When Ga$_{2}$ZnMgSr in No. 119 (+1.5% biaxial strain in the (110) plane, other dimensions held) is calculated with r²SCAN, the lowest optical phonon at the zone centre (negative if imaginary) is 91.78 cm⁻¹.